Calculated properties

Compound; Space group; expt.; Method; Calculated E_gap [eV]
wurtzite zinc monoselenide; No. 186; band gap = 2.8 eV (wurtzite, 0 K, direct); WC; 1.24
TiRuCN; No. 156; -; r2SCAN; 0.00
ZnCd3Se4; No. 8; -; PBE0@PBE; 2.27
zinc-blende CdTe; F-43m; band gap = 1.44 eV (cubic, direct); GW (G₀W₀@PBE); 1.48